First-principles data

We ran rev-vdW-DF2 on MoO2Br adsorbed on Si-terminated hexagonal MoSi2(10-11) and found that its minimum adsorbate–surface Mo–Si distance is 2.46 Å, its shortest Mo-Mo bond length at the adsorbate/surface interface is 2.79 Å, its minimum adsorbate–surface O–Si distance is 1.68 Å, its minimum adsorbate–surface O–Mo distance is 2.18 Å, its d_Mo–Br of the adsorbed species is 2.43 Å and its longest Mo-O bond length in the adsorbate is 1.99 Å.